Simulation summary

Formula; System; Functional; Remark; ¹⁷O quadrupolar coupling constant C_Q [MHz]; η (EFG)
amorphous InGaZnO₄ (a-InGaZnO₄); "O atom (bonded to 2 In and 1 Zn; 2.93 Å from the defect) at an O vacancy (charge +2; the missing O was bonded to 1 Ga and 3 Zn; nearest metals Zn at 2.1 Å, Zn at 2.6 Å, Zn at 2.7 Å, Ga at 2.9 Å and In at 3.5 Å)"; r2SCAN; "such values missed their lab check; a learned potential made the glass"; 6.59; 0.13